DFT results

Within PBEsol, LaMg6Al2 in P4/mmm is found to have a resistivity ρ at 300 K of 13.9 μΩ·cm. AlPb in P4/mmm was studied in PBEsol, where its theoretical E_g equals 0.00 eV. Within HSE06, ZnRhCuSi in F-43m (remark: doubtful: the cell is unstable against strain in DFT) is found to have an elastic stiffness coefficient c11 of 149.5 GPa, an elastic stiffness coefficient c12 of 181.3 GPa and an elastic stiffness coefficient c44 of 58.32 GPa. Within HSE06, Co4Ni5PtCu2 in I4/mmm is found to have an average DOS within approximately ±0.4 eV of the Fermi level of 0.330 states/eV per atom, an electron spin polarization in an energy window around E_F of -38.29 %, a maximum site-projected spin moment of 2.239 μB and a mixing enthalpy with respect to P4/mmm Co2Pt3Cu and P4/mmm Co2Ni3Cu of -28.39 meV/atom. Y4AsP2Se in P2/m was studied in PBEsol (remark: without LO-TO splitting), where its highest-frequency Γ mode without LO–TO splitting equals 306 cm⁻¹. Within PBEsol+D3, 3R-indium(II) selenide (+3% strain applied along the [1-100] axis) is found to have a strain energy per atom of 4.464 meV/atom and a σ (uniaxial, tension positive) of 1.580 GPa. Within r²SCAN, In2GaAlSb4 in I-42m is found to have a lattice parameter a of 6.343 angstrom, a c-axis length of 12.75 angstrom, a ρ_calc of 5.266 g/cm^3 and a mean nearest-neighbour distance of 2.718 angstrom. Within PBEsol, Ta3Zr5 in P4/mmm is found to have a bulk modulus K of 120 GPa.